Au7CuSn8 (space group P-3m1), neutral Au_Sn center (site 3 of 4), 48 atoms per supercell, pure elements as reference by PBEsol (remark: doubtful) => E_f 0.64 eV
Y4ScS5 (space group I4/mmm), neutral V_S center (next to 1 Sc and 5 Y), 50 atoms per supercell, pure elements as reference by r2SCAN+SOC (remark: doubtful: it includes the strain energy of another functional's geometry) => E_f 4.47 eV
InGa6P3Sb4 (space group Cm), neutral Sb_Ga center (site 1 of 6), 42 atoms per supercell, pure elements as reference by r2SCAN+SOC (remark: doubtful: it includes the strain energy of another functional's geometry) => E_f 1.68 eV
SnGe6STe6 (space group Cm), neutral O_i center, 42 atoms per supercell, pure elements as reference by r2SCAN+rVV10 => E_f -0.70 eV
In4N2PAs (space group P-42m), neutral P vacancy, 32-atom cell, from the pure elements by OFR2 (remark: doubtful: it includes the strain energy of another functional's geometry) => E_f 0.65 eV
La4Ga3Sn (space group Pmm2), neutral V_Sn center, 32 atoms per supercell, pure elements as reference by PBEsol => E_f 2.84 eV
TaWO4 (space group Cm), neutral W_Ta center, 36 atoms per supercell, pure elements as reference by r2SCAN+D3(BJ) => E_f 1.07 eV
ScTl2InBr6 (space group R3), neutral Sc_Tl center (site 2 of 2), 30 atoms per supercell, pure elements as reference by SOGGA11 (remark: doubtful: it includes the strain energy of another functional's geometry) => E_f -0.11 eV
YHf2Zr3N6 (space group P-1), neutral N interstitial, 36-atom cell, from the pure elements by r2SCAN+SOC (remark: doubtful: it includes the strain energy of another functional's geometry) => E_f 2.47 eV
InSbGeTe4 (space group R3m), neutral V_Ge center, 28 atoms per supercell, pure elements as reference by HSE06 (remark: doubtful: it includes the strain energy of another functional's geometry) => E_f 0.76 eV
NpAu2Si2 (space group I4/mmm), neutral Si_Au center, 25 atoms per supercell, pure elements as reference by MS-B86bl (remark: doubtful: it includes the strain energy of another functional's geometry) => E_f 1.32 eV
CdZn5S5Se (space group Cm), neutral Se_S center (site 1 of 5), 36 atoms per supercell, pure elements as reference by optB88-vdW (remark: doubtful: it includes the strain energy of another functional's geometry) => E_f 0.60 eV
Ba2Bi2Se5 (space group P-3m1), neutral Bi_Se center (next to 6 Ba), 36 atoms per supercell, pure elements as reference by r2SCAN+D3(BJ) => E_f 3.96 eV
GdBiO3 (space group Cm), neutral V_O center (site 2 of 4), 30 atoms per supercell, pure elements as reference by r2SCAN => E_f 4.53 eV
Co2AgAl3 (space group P4/mmm), neutral V_Al center (8-fold site), 24 atoms per supercell, pure elements as reference by HSE06 (remark: doubtful: it includes the strain energy of another functional's geometry) => E_f 3.19 eV
Al7P2As5 (space group Imm2), neutral V_As center (site 3 of 3), 28 atoms per supercell, pure elements as reference by optB88-vdW (remark: doubtful: it includes the strain energy of another functional's geometry) => E_f 3.82 eV